1. 3L MoS<sub>2</sub>/WS<sub>2</sub>/MoS<sub>2</sub> (AbA BcB CbC, bottom → top), stacking sequence read from the bottom up, capital letters denote anions, lattice-matched by strain: HSE06 on r²SCAN+rVV10 geometries (remark: not checked against measurements) calculated energy gap 1.4 eV
2. amorphous In-Ga-Zn-O (In:Ga:Zn = 2:1:1), O atom (bonded to 2 In, 1 Ga and 1 Zn; to 2 In and 1 Ga without the defect; 3.88 Å from the defect) at an O vacancy (charge 0; the missing O was bonded to 1 In, 1 Ga and 1 Zn; nearest metals Ga at 1.5 Å, In at 1.7 Å, Zn at 2.0 Å, Ga at 3.1 Å and Zn at 3.5 Å): r²SCAN (remark: such values missed their lab check; a learned potential made the glass) ¹⁷O NMR quadrupolar coupling parameter C_Q 3.90 MHz, EFG asymmetry parameter η 0.45
3. planar-constrained hexagonal h-GaN with 12.5% of the cations replaced by Zn and 12.5% by Si, σ = 0, single SQS configuration, Ga<sub>36</sub>Zn<sub>6</sub>Si<sub>6</sub>N<sub>48</sub>: HSE06 on r²SCAN+rVV10 geometries (remark: not checked against measurements) VBM relative to wurtzite, aligned at the anions 0.21 eV, conduction band edge position relative to the wurtzite conduction band edge, aligned at the anions -0.03 eV
4. Hf2Pd2In (P4/mbm): HSE06 (remark: not checked against measurements; the lattice has imaginary phonons at 295 K in one or more functionals) ballistic conductance per unit area across the (001) plane 0.706 ×10¹⁵ S/m², ballistic conductance per unit area across the (100) plane 0.276 ×10¹⁵ S/m², ballistic conductance per unit area across the (110) plane 0.254 ×10¹⁵ S/m², ballistic conductance per unit area across the (101) plane 0.655 ×10¹⁵ S/m², ballistic conductance per unit area across the (111) plane 0.618 ×10¹⁵ S/m², ⟨G/A⟩ in the ballistic limit, averaged over all plane normals 0.453 ×10¹⁵ S/m²
5. sapphire (Al<sub>2</sub>O<sub>3</sub>), interstitial gallium (Ga<sub>i</sub>) diffusion, path: the lowest for long-range travel, charge +3: HSE06 (remark: a rival form or path lies close; not checked against measurements) lowest eigenvalue of the saddle-point elastic dipole tensor relative to the orientation-averaged ground state (positive for lattice expansion) -6.1 eV, intermediate principal value of the saddle-point elastic dipole tensor relative to the orientation-averaged ground state (positive = expansive) 6.9 eV, ΔP<sub>max</sub>, largest principal elastic dipole of the transition state after subtracting the orientation-averaged ground-state dipole (positive for dilatation of the crystal) 30.2 eV
6. bare Cu(111), surface Cu atom (bonded to 9 Cu, and to Mg of the adsorbate; level with the adsorbate-free surface's top heavy atom; one of 3 alike) beside reacted MgCp2 (split into C5H5Mg (on Cu) and C5H5 (on Cu)), coverage 1.14 per nm²: RPBE ΔSCF on r²SCAN+rVV10 geometries (remark: its lab check passed, but had no case like this; other products may be lower) copper 2p3/2 electron binding energy below the Fermi level after calibration against a single experimental peak 932.76 eV, Cu 2p3/2 BE shift from the substrate signal -0.05 eV
7. individual Mo atom on a free-standing 1H-MoTe<sub>2</sub> monolayer in which O occupies one Te site of the upper Te plane, where the adatom comes to rest after approaching the upper face: r²SCAN+rVV10 (remark: this method missed its lab check) height above the mid-plane of the sheet 2.69 Å
8. InGaZnO<sub>4</sub> in a low-density amorphous state at 5.24 g/cm³, In atom (bonded to 5 O; 3.99 Å from the defect) at an O vacancy (charge +2; the missing O was bonded to 2 Ga and 1 Zn; nearest metals Zn at 2.3 Å, Ga at 2.5 Å, Ga at 2.7 Å, In at 3.3 Å and Ga at 3.8 Å): r²SCAN (remark: not checked against measurements; a learned potential made the glass; includes a lasting rearrangement of the glass; without the cell's charged background, about 0.2 eV higher per unit of positive charge; with the core hole its sign may differ) In 1s XPS binding energy shift (initial-state approximation) referenced to the mean of all In sites in the defect-free film -0.01 eV, initial-state In 1s core-level binding energy shift relative to the same atom in the defect-free structure 0.10 eV
9. wurtzite AlN:Mg,Hf (12.5 cation% Mg, 12.5 cation% Hf, substituted only in every second basal plane), monodomain state, Al<sub>36</sub>Mg<sub>6</sub>Hf<sub>6</sub>N<sub>48</sub> cell at its equilibrium lattice parameters: GGA-PBEsol (remark: not checked against measurements) piezoelectric constant e<sub>33</sub> 1.84 C m⁻², piezoelectric constant e<sub>31</sub> -0.62 C m⁻², piezoelectric constant e<sub>15</sub> -0.37 C m⁻², clamped-film piezoelectric coefficient e<sub>31</sub>,f -1.43 C m⁻²
10. cubic Y<sub>2</sub>O<sub>3</sub> (Ia-3, No. 206), substitutional copper impurity at the yttrium site (Cu<sub>Y</sub>), most stable geometry for each charge state: HSE06 (remark: the supercell may bias an open shell's anisotropy; not checked against measurements) minimum dE_f/dε over defect orientations for biaxial tensile strain in the (001) plane, q = -1, E<sub>F</sub> at the VBM 18 meV/%, max. slope of formation energy vs. (001) biaxial tensile strain across orientational variants of the defect, q = -1, E<sub>F</sub> = VBM 30 meV/%, minimum ∂E<sub>form</sub>/∂ε over orientations, uniaxial tension along [110] with lateral relaxation, charge state -1, Fermi level at E<sub>v</sub> -29 meV/%, maximum strain derivative of the defect formation energy over orientations, uniaxial tension along [110], charge state -1, Fermi level at the VBM 51 meV/%
11. gas-phase reaction Ge(NiPr2)4 → Ge(NHiPr)(NiPr2)3 + propene: transition-state theory on ωB97M-V//PBE0-D3(BJ) (remark: not checked against measurements) log10 of the high-pressure-limit rate constant in s⁻¹ at 200 °C -16.6, log10 of the high-pressure-limit rate constant in s⁻¹ at 300 °C -11.4, log10 of the high-pressure-limit rate constant in s⁻¹ at 400 °C -7.8
12. the gas-phase dissociation GeH(OMe)2 → GeH(OMe) + OCH3: B2GP-PLYP-D3(BJ)//ωB97X-D3(BJ) (remark: not checked against measurements) BDE(0 K) 2.20 eV
13. orthorhombic YPd<sub>2</sub>Ge (Pnma, No. 62), r2SCAN-optimized geometry, lattice parameters a > b > c: HSE06 + Boltzmann transport with a constant mean free path (remark: the same calculation in r2SCAN missed its lab check; so anisotropic that a polycrystal's value can lie far from the mean) effective carrier density derived from the magnitude of the averaged Hall coefficient at 295 K 1.58 ×10²² cm⁻³, ratio of Hall mobility to mean free path (in nm) at 295 K 1.13 cm²/(V s)
14. activated complex of the gas-phase reaction in which SiH<sub>4</sub> silylates Ta(CH<sub>3</sub>)<sub>3</sub>Cl<sub>2</sub> to yield Ta(SiH<sub>3</sub>)(CH<sub>3</sub>)<sub>2</sub>Cl<sub>2</sub> and CH<sub>4</sub>, reaction path with 2S+1 = 1: ωB97X-D3(BJ) magnitude of the imaginary wavenumber 959 cm-1, tantalum–hydrogen interatomic distance for the additional bond joining the reactants 1.87 Å, Mayer bond index of the additional Ta–H bond joining the two reactants 0.29, Hirshfeld charge of the first reactant fragment -0.07 e
15. near-interface arsenic vacancy at the Al<sub>2</sub>O<sub>3</sub>/In<sub>0.5</sub>Ga<sub>0.5</sub>As(001) interface with cation termination, site bound to 2 Ga and 2 In in In<sub>0.5</sub>Ga<sub>0.5</sub>As, 7.9 Å from interface 2, where its lower cation-terminated (001) face meets Al<sub>2</sub>O<sub>3</sub>: HSE06 (remark: one site in one model) total spin magnetisation in charge state 0 1 μB, R<sub>min</sub>(In-In) across the vacancy (charge 0) 3.05 Å, highest Hirshfeld atomic spin density, on Ga, q = 0 0.30 μB
16. amorphous HfO2 with 6.7 OH per nm², reaction O-[C4H12NSi]* + Hf(NEtMe)4 → O-Hf(NEtMe)3* + [C4H12NSi]NEtMe (Hf(NEtMe)4 = tetrakis(ethylmethylamido)hafnium) at a full inhibitor layer of bis(dimethylamino)dimethylsilane (bound by SiMe2(NMe2)2 + H* → SiC4H12N* + C2H7N; 1.7 per nm²), 1.19 nm² cell, gas at 10 Pa: transition-state theory on rev-vdW-DF2//r²SCAN+rVV10 (remark: not checked against measurements; a higher saddle may lie on the way; from a constrained structure, not a true saddle; one patch of a glass that a learned potential made; other bonds change too; the true top may be higher; with estimated vibrations) log10 of the net rate per site in s⁻¹ at 150 °C, for this reaction in the absence of competing ones -19.0, log10 of the net rate per site in s⁻¹ at 250 °C, for this reaction in the absence of competing ones -16.5, log10 of the net rate per site in s⁻¹ at 350 °C, for this reaction in the absence of competing ones -14.7
17. Ru(0001) with a quarter monolayer of atomic oxygen adsorbed at hcp hollows in a (2×2) arrangement, O atom (bonded to 2 O) of intact adsorbed O3, adsorbate coverage of 0.99 per nm²: PBEsol ΔSCF on r²SCAN+rVV10 geometries (remark: not checked against measurements; at best metastable, as a reacted form is lower) core-level O 1s binding-energy shift (relative to O bonded to 2 O in gaseous O3, after adding the adsorbate-free surface's work function) -9.56 eV
18. gaseous ZnEt(OiPr), name: ethyl(isopropoxo)zinc: binary-encounter-Bethe (BEB) theory on Hartree-Fock orbitals with an ωB97M-V threshold (remark: not checked against measurements) 70 eV total electron ionisation (EI) cross-section 17.4 Å², 100 eV total electron ionisation (EI) cross-section 17.3 Å², 200 eV total electron ionisation (EI) cross-section 14.3 Å², 500 eV total electron ionisation (EI) cross-section 8.78 Å², 1000 eV total electron ionisation (EI) cross-section 5.47 Å²
19. Pt(CO)<sub>2</sub> + Cl⁺ + 2e⁻ channel in the electron ionization of gas-phase PtCl(CO)<sub>2</sub>: r²SCAN-D4//ωB97X-D3(BJ) (remark: not checked against measurements) thermochemical reaction threshold ΔE(0 K) 15.33 eV
20. gas-phase abstraction from GeH<sub>4</sub> by CH<sub>3</sub> to form GeH<sub>3</sub> and CH<sub>4</sub>: ωB97M-V//ωB97X-D3(BJ) Eckart tunneling correction factor for the highest transition state at 100 °C 1.3, Eckart tunneling correction factor for the highest transition state at 200 °C 1.2, Eckart tunneling correction factor for the highest transition state at 300 °C 1.1, Eckart tunneling correction factor for the highest transition state at 400 °C 1.1
21. step in which adsorbed RhF<sub>6</sub> and adsorbed B react to give adsorbed RhF<sub>5</sub> and adsorbed BF on Rh(111): harmonic transition-state theory on rev-vdW-DF2 (remark: this method missed its lab check on barriers) log10 of the forward rate constant in site⁻¹ s⁻¹ at 200 °C and unit coverages 7.1, log10 of the forward rate constant in site⁻¹ s⁻¹ at 300 °C and unit coverages 8.0, log10 of the forward rate constant in site⁻¹ s⁻¹ at 400 °C and unit coverages 8.7, log10 k<sub>b</sub> (s⁻¹ per site, unit coverages) at 300 °C -20.1
22. CH<sub>3</sub>C(CH<sub>3</sub>)OH(a) → CH<sub>3</sub>C(CH<sub>2</sub>)OH(a) + H(a) on the Ir(111) facet: r²SCAN+rVV10//rev-vdW-DF2 (remark: not checked against measurements) ΔE of reaction with adsorbates at infinite separation -0.40 eV
23. cubic GaAs (F-43m, No. 216), Cd replacing Ga at the coherent twin interface with (111) twin plane, rotation twin, q = -1: PBEsol on rescaled r²SCAN geometries (VASP) (remark: not checked against measurements; uncertain by about 0.005 eV from the potential step across the fault) dopant segregation energy at the site closest to the fault plane, taken from the side of the polar fault with the lower dopant energy, negative values meaning segregation is favored -0.018 eV
24. gas-phase reaction AlMeCl2 + HF → AlMeFCl + HCl: ωB97M(2)//PBE0-D3(BJ) (remark: not checked against measurements; the saddle lies below the separated products; the reactants first form a complex; the barrier from the reactants' complex may be much higher) enthalpy of activation, ΔH‡, at T = 298 K for a single step, with separated reactants as the zero of enthalpy -33.9 kJ/mol